Computed values

Compound & Space group & System & Functional & Remark & Result \\
\hline
monoclinic Ge6 Si5 Sn1 & Pm & neutral native germanium interstitial, supercell size: 24 atoms, reference: pure elements & PBEsol & doubtful: it includes the strain energy of another functional's geometry & ΔE_f 2.67 eV \\
tetragonal Ag1 Cs1 F3 & I4/mcm & barium on the cesium site, 1 of 6 replaced & r2SCAN+SOC & - & electronic DOS in a window of about ±0.4 eV centered on the Fermi energy 0.291 states/eV per atom \\